DFT results

transition state in the aqueous cleavage of the W-N bond of WO2(OH)-NHWO2OH (a cluster model of the oxidised surface of a nitride of W) by acid hydrolysis with H3O⁺, 3 further explicit waters, etchant at 1 mol/L, hydrolysis; at this point: W-N breaks by ωB97M-V/SMD//B3LYP-D4 → W-N Wiberg bond order (bond to the leaving group) 0.07, IAO atomic charge at the W centre 2.08 e, IAO charge on the leaving N -0.91 e